Simulation summary

| formula | space group | case | theory | remark | result |
|---|---|---|---|---|---|
| fluorinated α-Al2O3(0001), with 15.3 F per nm² | - | ligand transfer F* + Al(CH3)3 → CH3* + AlF(CH3)2, which hands CH3 to a top Al atom (originally bonded to 3 O and 3 F; already with 2 CH3 in place of as many F), 1.37 nm² cell | RPBE//r2SCAN+rVV10 | not checked against measurements; a surface atom is also pulled from its site; other bonds change too | reaction energy from the separated reactants to the separated products 0.00 eV; reaction energy from the separated reactants to the adsorbed products, before desorption 0.37 eV; energy to desorb the gaseous product -0.37 eV |
| Cu | Fm3̄m, No. 225 | interstitial H paired with Zn substituting for Cu, supercell of 108 sites, pair distance 2.03 Å, 4 shared host neighbours, H with 5 neighbouring Cu | r²SCAN | - | change in relaxation volume upon pair formation 0.1 Å^3; maximum displacement d_max of the host atoms 0.08 angstrom; Bader charge on Zn 0.32 e; minimum Zn-Cu distance 2.50 angstrom; offset Δr(Zn) from the lattice site 0.09 angstrom; Bader charge on H -0.29 e |
| In-Ga-O in the amorphous phase (In:Ga at. ratio 1:5) | - | Ga atom (with a share of the trapped electrons; neighbours O at 1.88, 1.97 and 1.99 Å; nearest metal Ga at 2.63 Å; 1.53 Å from the defect) at an O vacancy (charge 0; the missing O was bonded to 3 Ga; nearest metals Ga at 1.5 Å, Ga at 1.7 Å, Ga at 1.9 Å, Ga at 3.6 Å and Ga at 3.6 Å) | LAK on r2SCAN geometries | such values missed their lab check; a learned potential made the glass | ⁷¹Ga QCC (C_Q) -26.1 MHz; electric-field-gradient (EFG) asymmetry η 0.38 |
| 4H-SiC(0001) with a full H monolayer on the surface Si atoms, after 1.0 nm⁻² of the H have been replaced by I | - | reaction H(surface) + HI(g) → I(surface) + H2(g), 0.98 nm² surface cell | RPBE//r2SCAN+rVV10 | r2SCAN+rVV10 missed its lab check on metals; on the hexagonally stacked one of this polytype's two terraces | cumulative average reaction energy up to this coverage, starting from zero -0.40 eV |